Formula & Symmetry & Method & Poisson's ratio (Hill average) & Longitudinal speed of sound in a polycrystal [km/s] & Transverse speed of sound in a polycrystal [km/s] & Elastic Debye temperature [K] \\
\hline
Rh$_7$Si & #225 & r2SCAN & 0.274 & 6.409 & 3.574 & 497.1 \\